DFT results

compound & space group & case & theory & remark & result & measured \\
\hline
HfTiSiGeO8 & I-4m2 & - & PBE+U & - & hole mass (harmonic mean over directions) 2.103 m_e & - \\
Pb4SnSe5 & R-3m & (11-20) surface, 8.6 Å film & GGA-PBEsol & - & electron affinity 3.75 eV & - \\
SrMgSe2 & P4/mmm & - & r2SCAN+D3(BJ) & doubtful: the cell and its end members may not have kept one structure & energy of mixing from MgSe and SrSe in the Fm-3m structure 183.3 meV/atom & - \\
InAlSb2 & R3m & - & PBEsol+D3(BJ) & - & theoretical widest gap near the Fermi level 0.405 eV; theoretical gap between filled and empty levels 0.405 eV & - \\
PtPdSi & C2/m & (010) facet, film thickness 3.9 Å & GGA-PBEsol & - & work function 5.20 eV & - \\
zinc oxide & P42/mnm & (100) facet, film thickness 11.0 Å & PBEsol+D3(BJ) & - & electron affinity 4.60 eV & ZnO (P63mc): electron affinity 4.2 eV (approximate value) \\
Si3C & Imm2 & - & r²SCAN & - & density of states within about 0.2 eV of the Fermi level 0.085 states/eV per atom & - \\
CoNiCu2 & I-4m2 & (100) facet, film thickness 3.5 Å & GGA-PBEsol & - & magnetic moment 0.55 μB per atom & - \\